Simulation summary

HgSiO3 (space group No. 167) was studied in r2SCAN meta-GGA, where its conduction-band effective mass equals 0.29 m_e.
Within r2SCAN meta-GGA, Mg6Zn3HgS2Te8 (space group No. 8) is found to have a conduction-band effective mass of 0.22 m_e.
Within r2SCAN+D3(BJ), KRb3CdP2 (space group No. 160) is found to have a conduction-band effective mass of 0.28 m_e.
MgCdHg4S6 (space group No. 8) was studied in DFT (PBEsol), where its conduction-band effective mass equals 0.05 m_e.